{"formula": "hydroxylated (-111)-oriented monoclinic HfO2 surface with 2.3 × 10¹⁴ terminal and 2.3 × 10¹⁴ bridging OH per cm²", "case": "band of the antisymmetric Hf-O stretch of O bonded to four Hf (one mode per cell) at the reacting site before the step O-H* + O-Hf(OH)3* → (O)2Hf(OH)2* + H2O (earlier: HfCl4 binds at O-H and loses Cl as HCl, then H2O replaces the grafted group's Cl with OH, releasing HCl (three times)), cell area 1.3 nm²", "xc": "rev-vdW-DF2", "remark": "not checked against measurements; less sure, as it couples to atoms that were held", "per-cell infrared absorption intensity for light polarized normal to the surface [km/mol]": 4.1}
{"formula": "hydroxylated α-Al2O3(0001), with 15.3 bridging OH per nm²", "case": "reaction O-H* + SiBr4 → O-SiBr3* + HBr (first ligand exchange), 1.37 nm² cell", "xc": "HSE06-D3(BJ)//r2SCAN+rVV10", "calculated E_LUMO − E_HOMO of the thin slab before the step (surface states counted) [eV]": 5.65, "vacuum-aligned highest occupied eigenvalue of the initial slab [eV]": -6.32, "energy of the slab's lowest unoccupied state relative to the vacuum level before reaction [eV]": -0.67, "calculated thin-slab band gap with surface states for the product surface after any gaseous product has desorbed [eV]": 5.28, "slab HOMO energy vs. vacuum after reaction (any gas-phase product removed) [eV]": -6.92, "vacuum-referenced LUMO level of the slab after the step and desorption of any gaseous product [eV]": -1.64}
{"formula": "h-BN", "sg": "P63/mmc", "case": "Mg on B's site next to N on B's site, at the measured lattice, charge 0, spin 1/2, about C1 symmetry, nucleus: N with 3 N at 1.31 to 1.41 Å, part of the defect and with the most spin", "xc": "r2SCAN on HSE06 geometries", "CQ(¹⁴N) [MHz]": -5.73, "integrated spin magnetization in the atom's Voronoi volume [electrons]": 0.421}
{"formula": "amorphous SiOₓ with x = 1.75 (modelled as Si40O70)", "case": "one He atom, at one cell's bottleneck, in a ring of 8 Si and 8 O atoms, centred 2.39 Å from the nearest atom of the undisturbed glass, closest contact He to O 2.48 Å", "xc": "r2SCAN+rVV10", "remark": "not checked against measurements; the glass is a bond-switching model", "activation energy of permeability (peak of the lowest-barrier path across the glass, gas-phase reference) [eV]": 0.07, "energy barrier for diffusion along the easiest path through the glass (highest point minus lowest-energy site) [eV]": 0.12, "ZPE correction to the permeation barrier [eV]": 0.03}
{"formula": "tetragonal MoSi2", "sg": "I4/mmm", "case": "freestanding (101) thin film (t = 0.59 nm), 6 atomic layers thick, terminated on each side by Si 0.99 Å above the next Mo plane before relaxation, ordered top-side N adsorption at 7.4×10¹⁴ atoms/cm², [1-1-1] transport at 300 K", "xc": "r2SCAN", "remark": "not checked against measurements; partly reconstructed from the ideal cut; magnetic here, unlike the bulk, perhaps spuriously; functionals differ widely on its moments", "ballistic Landauer conductance per width [G₀/nm]": 3.22, "ballistic electrical conductance divided by cross-section area [×10¹⁵ S/m²]": 0.420, "area-normalized ballistic conductance relative to bulk": 3.11, "fraction of bulk conductivity at the same constant scattering time": 1.73, "relative contribution of the majority spin channel to the total ballistic conductance [%]": 50, "ballistic conductance relative to the clean film along the same crystal direction": 0.695}
{"formula": "bare W(110) following nitrogen adsorption, 4.7 × 10¹⁴ cm⁻² N added", "case": "0.85 nm² surface cell", "xc": "r2SCAN+rVV10", "remark": "this method missed its lab check on level shifts", "vacuum level relative to the Fermi level [eV]": 5.24, "Φ(modified) − Φ(unmodified) [eV]": 0.30}
{"formula": "amorphous In-Ga oxide (In:Ga = 3:1)", "case": "O atom (bonded to 3 In and 1 Ga; to 2 In and 1 Ga without the defect; 3.79 Å from the defect) at an O vacancy holding one H (charge +1; as H on metal; the missing O was bonded to 3 In and 1 Ga; nearest metals In at 2.1 Å, Ga at 2.2 Å, In at 2.2 Å, In at 2.5 Å and In at 3.4 Å)", "xc": "r2SCAN", "remark": "such values missed their lab check; a learned potential made the glass; the sign means little, as η is near 1", "¹⁷O quadrupolar coupling constant C_Q [MHz]": -3.39, "EFG asymmetry parameter η": 0.91}
{"formula": "N on O's site in amorphous In-Ga-Zn oxide (In:Ga:Zn = 2:3:1)", "case": "Fermi level at the conduction band minimum, against ½N2 and ½O2", "xc": "HSE06", "remark": "a learned potential made the glass; not checked against measurements, and a related check on crystals missed", "standard deviation of the formation energy over sites, charge state +1 [eV]": 0.53}